Computed values

Within r²SCAN, a neutral Al-site vacancy (4-fold site) in tetragonal Al2Cu2Ca [#139] (simulation box of 30 atoms) is found to have a D(E) averaged from about 0.4 eV below to about 0.4 eV above E_F of 0.461 states/eV per atom.
Within r²SCAN, a neutral Ba-site vacancy in cubic HfScBa2O6 [#225] (simulation box of 30 atoms) is found to have a D(E) averaged from about 0.4 eV below to about 0.4 eV above E_F of 0.865 states/eV per atom.
Within r²SCAN, Re substituting for vanadium in A15 V3Ge [#223] (1 in every 24 substituted) is found to have a D(E) averaged from about 0.4 eV below to about 0.4 eV above E_F of 1.098 states/eV per atom.
B substituting for C in tetragonal AlZrSc2C [#123] (1 in every 6 substituted) was studied in HSE, where its D(E) averaged from about 0.4 eV below to about 0.4 eV above E_F equals 0.307 states/eV per atom.
Within r²SCAN, orthorhombic Bi3Cu2Ag2Sr4As [#44] is found to have a D(E) averaged from about 0.4 eV below to about 0.4 eV above E_F of 0.087 states/eV per atom and a mixing energy relative to Sr2AgCuAs2 and Sr2AgCuBi2 in the P-6m2 structure of 33.10 meV/atom.
Within r²SCAN, a neutral Pd vacancy (next to 2 In, 8 Pd and 2 W) in WPd6In [P4/mmm] (32-atom cell) is found to have a D(E) averaged from about 0.4 eV below to about 0.4 eV above E_F of 0.627 states/eV per atom.
Within HISS, a neutral C interstitial in Y4PdS2 [Cmcm] (28-atom cell) is found to have a D(E) averaged from about 0.4 eV below to about 0.4 eV above E_F of 0.442 states/eV per atom.
Within GGA-PBEsol, tetragonal ZnPt2MgBa [#119] is found to have a D(E) averaged from about 0.4 eV below to about 0.4 eV above E_F of 0.360 states/eV per atom.
Within r2SCAN+rVV10, Ga substituting for Mn in trigonal manganese ditelluride [#164] (1 in every 9 substituted) is found to have a D(E) averaged from about 0.4 eV below to about 0.4 eV above E_F of 0.418 states/eV per atom, a spin polarization ratio near the Fermi energy of 47.53 %, a total spin magnetic moment of the cell of 24.58 μB and a max. atomic spin moment m_s of 3.753 μB.
Ga substituting for Al in tetragonal Al4Cu2Fe [#139] (1 in every 20 substituted) was studied in rev-vdW-DF2, where its D(E) averaged from about 0.4 eV below to about 0.4 eV above E_F equals 0.471 states/eV per atom.
Within r²SCAN, a neutral Ba interstitial in BaRhPd2Ga4 [R-3m] (32-atom cell) is found to have a D(E) averaged from about 0.4 eV below to about 0.4 eV above E_F of 0.379 states/eV per atom.
Within HSE, Ga substituting for Fe in a sheet of NiFe2Te2 (1 in every 8 substituted) is found to have a D(E) averaged from about 0.4 eV below to about 0.4 eV above E_F of 0.213 states/eV per atom, a spin polarization ratio near the Fermi energy of 17.57 % and a max. atomic spin moment m_s of 3.245 μB.